freestanding (011)-oriented ZrO2 thin film 8 cation layers thick, cut from the ferroelectric orthorhombic Pca2_1 phase, polar axis ∥ c, 1×2 cell (76 Å²), OH⁻ adsorption on the (+) face and H⁺ adsorption on the (−) face, 3 each per cell by r2SCAN+rVV10 (remark: not checked against measurements; it may have no barrier to the lower form; sensitive to the arrangement of H; only metastable; the k-mesh can miss a band edge) -> ionization energy at the positive polar face 6.37 eV, ionisation energy I of the surface with negative bound charge 6.40 eV, electron affinity (positive polarization face) 2.53 eV, Eea (negatively polarised face) 2.56 eV, calculated band gap (counting any surface states) 3.8 eV
a free-standing (001) film of 6 cation layers cut from non-polar orthorhombic (Pbcn) HfO2, indexed on a 4.9 × 5.7 × 5.2 Å cell, with 1 H2O taken up on each face per 28 Å² cell by one-shot HSE06 on r2SCAN+rVV10 orbitals and geometries (remark: not checked against measurements; sensitive to the arrangement of H; the k-mesh can miss a band edge) -> ionisation potential averaged over the two faces 7.26 eV, mean electron affinity of the two faces 1.17 eV, calculated band gap (counting any surface states) 6.1 eV
m-Hf0.5Zr0.5O2 (001) slab in vacuum (P21/c, 6 cation layers), alternating Hf/Zr layers, coverage of 2 HF per 27 Å² surface cell on each side by HSE06 on r2SCAN+rVV10 geometries (remark: this method missed its lab check; sensitive to the arrangement of H; the k-mesh can miss a band edge) -> IE from the bulk valence band edge (higher-E_vac face) 8.80 eV, ionisation energy from the bulk band edge (face with the lower vacuum level) 7.50 eV
unsupported orthorhombic TiO2(001) film (α-PbO2 type, Pbcn, 10 cation layers), indexed with a = 4.5 Å, b = 5.5 Å, c = 4.9 Å, no adsorbates by r2SCAN+rVV10 (remark: the same calculation in HSE06 missed its lab check; the k-mesh can miss a band edge) -> mean bulk-based ionization potential (IP) of the top and bottom surfaces 7.45 eV